Calculated properties

At the PBE0@PBE level, aluminum arsenide (AlAs) (-1.6% biaxial strain in the (110) plane) shows a calculated band gap of 2.5 eV. Experiment gives unstrained AlAs (zincblende, F-43m) a band gap of 2.13 eV (300 K, indirect).
At the HSE06 level, a free-standing 2D crystal of BiSbSe₃ shows a calculated band gap of 1.1 eV.
At the PBE level, KLaTi₂O₆ (space group P4/mmm, #123) (-2.4% biaxial strain in the (001) plane, other dimensions held) shows a calculated band gap of 2.0 eV.
According to r2SCAN, palladium (Pd) (space group I4/mmm, #139) has a calculated band gap of 0.0 eV. As measured, Pd (Fm-3m) has a band gap of 0 eV (a metal, no gap).
At the TASK level, Na₃BrI₂ (space group P3̄m1, #164) (+1% biaxial strain in the (0001) plane) shows a calculated band gap of 6.6 eV.
According to RPBE, Nb₂HfCN₂ (space group I4/mmm, #139) has a calculated band gap of 0.0 eV.
According to LDA, Zr₂GaBiTe₂ (space group P4̄m2, #115) has a calculated band gap of 0.0 eV.
According to WC, scheelite-type sodium perrhenate has a calculated band gap of 3.5 eV.
According to PBEsol, Sr₂ZrHfO₆ (space group Amm2, #38) (at 2 GPa) has a calculated band gap of 3.5 eV.
At the rev-vdW-DF2 level, Ti2NbN3 (space group Immm) (+2.25% biaxial strain in the (001) plane, other dimensions held) shows a calculated band gap of 0.0 eV.
According to r2SCAN, a free-standing 2D crystal of NbReS₄ has a calculated band gap of 1.3 eV.
According to r²SCAN+rVV10, WHfO4 (space group P-421m) has a calculated band gap of 0.0 eV.
According to PBEsol, cuprite (cuprous oxide) (+2.4% biaxial strain in the (001) plane, other dimensions held) has a calculated band gap of 0.4 eV. In experiments on unstrained Cu2O (cubic, Pn-3m), the band gap is 2.17 eV (298 K).
At the HSE06@PBE level, Li₂TaPO₆ (space group P4/m, #83) (at 8 GPa) shows a calculated band gap of 3.8 eV.
At the WC level, perovskite rubidium manganese fluoride shows a calculated band gap of 2.5 eV.
According to PBEsol, antimony pentasulfide (Sb₂S₅) (space group C2/m, #12) has a calculated band gap of 0.0 eV.